{"compound": "ZrAgInSn", "space_group": "Pmmm", "method": "DFT-r2SCAN", "zirconium electric field gradient (Vzz) [×10²¹ V/m²]": -0.90, "Zr-site field-gradient asymmetry parameter": 0.16, "magnitude of e²qQ/h at the Zr site [MHz]": 3.84, "highest Zr NQR frequency [MHz]": 1.15, "silver electric field gradient (Vzz) [×10²¹ V/m²]": 5.63, "Ag-site field-gradient asymmetry parameter": 0.53}
{"compound": "Pd7GaAs2Te2", "space_group": "I4/mmm", "method": "DFT-r2SCAN", "gallium electric field gradient (Vzz) [×10²¹ V/m²]": -0.65, "Ga-site field-gradient asymmetry parameter": 0.00, "magnitude of e²qQ/h at the Ga site [MHz]": 2.69, "highest Ga NQR frequency [MHz]": 1.35, "arsenic electric field gradient (Vzz) [×10²¹ V/m²]": -9.51, "As-site field-gradient asymmetry parameter": 0.00}
{"compound": "C10H8N6Se2Zn", "space_group": "C2/c", "method": "r2SCAN+rVV10", "zinc electric field gradient (Vzz) [×10²¹ V/m²]": -3.07, "Zn-site field-gradient asymmetry parameter": 0.99, "magnitude of e²qQ/h at the Zn site [MHz]": 9.06, "highest Zn NQR frequency [MHz]": 2.40, "selenium electric field gradient (Vzz) [×10²¹ V/m²]": 54.8, "Se-site field-gradient asymmetry parameter": 0.02}
{"compound": "Sr2AgSi3", "space_group": "Fddd", "method": "DFT-r2SCAN", "silver electric field gradient (Vzz) [×10²¹ V/m²]": 16.1, "Ag-site field-gradient asymmetry parameter": 0.03}
{"compound": "Sc2Mg2Cu2AgZn", "space_group": "P-4m2", "method": "DFT-r2SCAN", "scandium electric field gradient (Vzz) [×10²¹ V/m²]": -0.31, "Sc-site field-gradient asymmetry parameter": 0.88, "magnitude of e²qQ/h at the Sc site [MHz]": 1.65, "highest Sc NQR frequency [MHz]": 0.325, "magnesium electric field gradient (Vzz) [×10²¹ V/m²]": -0.09, "Mg-site field-gradient asymmetry parameter": 0.97}
{"compound": "TlGa3I8", "space_group": "C2/m", "method": "r2SCAN+rVV10", "thallium electric field gradient (Vzz) [×10²¹ V/m²]": -9.38, "Tl-site field-gradient asymmetry parameter": 0.57}
{"compound": "KPt5Ge2", "space_group": "Immm", "method": "DFT-r2SCAN", "potassium electric field gradient (Vzz) [×10²¹ V/m²]": 1.16, "K-site field-gradient asymmetry parameter": 0.72, "magnitude of e²qQ/h at the K site [MHz]": 1.69, "highest K NQR frequency [MHz]": 0.915, "germanium electric field gradient (Vzz) [×10²¹ V/m²]": 9.46, "Ge-site field-gradient asymmetry parameter": 0.45}
{"compound": "NaLiZnF4", "space_group": "Cmcm", "method": "DFT-r2SCAN", "sodium electric field gradient (Vzz) [×10²¹ V/m²]": 0.36, "Na-site field-gradient asymmetry parameter": 0.18, "magnitude of e²qQ/h at the Na site [MHz]": 0.900, "highest Na NQR frequency [MHz]": 0.452, "lithium electric field gradient (Vzz) [×10²¹ V/m²]": -0.085, "Li-site field-gradient asymmetry parameter": 0.68}